Calculated properties

r2SCAN meta-GGA gives K2AgGaF6 (space group Fm-3m, No. 225) an avg. Bader vol. (K) of 20.2 Å3, an avg. Bader vol. (Ag) of 18.1 Å3, an avg. Bader vol. (Ga) of 6.4 Å3 and an avg. Bader vol. (F) of 14.9 Å3.